Calculated properties

barium iron platinum oxide Ba2FePtO6 (Fm-3m, No. 225) | r²SCAN+U | color coordinate L* 56 | colour parameter a* 5 | b* value 5 | chroma C* 7
Nb-V-W compound Nb2V4W3 (P-3m1, No. 164) | r²SCAN | color coordinate L* 80 | colour parameter a* 1 | b* value 1 | chroma C* 2
titanium tantalum carbide TiTaC2 (P4/mmm, No. 123) | r²SCAN | color coordinate L* 64 | colour parameter a* 2 | b* value -6 | chroma C* 6
Pd-Sn-Bi compound Pd2SnBi (Pmmn, No. 59) | r²SCAN | color coordinate L* 86 | colour parameter a* 0.00 | b* value 7 | chroma C* 7
CaLaAgSi3 (Fmmm) | r²SCAN | color coordinate L* 72 | colour parameter a* -5 | b* value -2 | chroma C* 5
La8Ge3PTe4 (R-3m, No. 166) | r²SCAN+rVV10 | color coordinate L* 63 | colour parameter a* -1 | b* value -4 | chroma C* 4
Y-Ni-Cu compound Y3Ni4Cu2 (C2/m, No. 12) | r²SCAN | color coordinate L* 80 | colour parameter a* 0.00 | b* value 2 | chroma C* 2
Ca2Ir2Si2C (C2/m, No. 12) | r²SCAN | color coordinate L* 70 | colour parameter a* 2 | b* value 2 | chroma C* 3
Cu-Au-Al compound CuAu6Al (I4/mmm, No. 139) | r²SCAN | color coordinate L* 86 | colour parameter a* 6 | b* value 15 | chroma C* 16
Cu-Ag compound Cu3Ag (Pmmm, No. 47) | r²SCAN | color coordinate L* 86 | colour parameter a* 3 | b* value 8 | chroma C* 9
Y-Zn-In compound Y2Zn3In (Fmmm, No. 69) | r²SCAN | color coordinate L* 73 | colour parameter a* 7 | b* value 12 | chroma C* 14
yttrium nickel phosphide YNiP (P63/mmc, No. 194) | r²SCAN | color coordinate L* 69 | colour parameter a* 12 | b* value 12 | chroma C* 17
scandium titanium telluride ScTiTe4 (P2/m, No. 10) | r²SCAN+rVV10 | color coordinate L* 68 | colour parameter a* 1 | b* value 8 | chroma C* 8
ScMgRh2 (P4/mmm) | r²SCAN | color coordinate L* 78 | colour parameter a* 1 | b* value 12 | chroma C* 12
manganese iron tin nitride Mn2FeSnN (P4/mmm, No. 123) | r²SCAN | color coordinate L* 76 | colour parameter a* 1 | b* value 3 | chroma C* 3
Ba-Mg-Ag compound BaMgAg (Pnma, No. 62) | r²SCAN | color coordinate L* 83 | colour parameter a* -1 | b* value 8 | chroma C* 8